formula, symmetry, method, "calculated excess of the least direct gap over the band gap, by the optimally tuned hybrid [eV]"
AgHg2BS4, Pmn21, "an optimally tuned hybrid (PBE-based, with a spin-orbit correction)", 0.00
LiNbO3-type LiTaO₃, -, "an optimally tuned hybrid (PBE-based, with a spin-orbit correction)", 0.02
Ca₃MoO₆, P2₁/c, "an optimally tuned hybrid (PBE-based, with a spin-orbit correction)", 0.18
Cd2Al2O5, R3m, "an optimally tuned hybrid (PBE-based, with a spin-orbit correction)", 0.20
AlNbBr8, Cmcm, "an optimally tuned hybrid (PBE-based, with a spin-orbit correction)", 0.06
Ga₂Si₂O₇, C2/c, "an optimally tuned hybrid (PBE-based, with a spin-orbit correction)", 0.00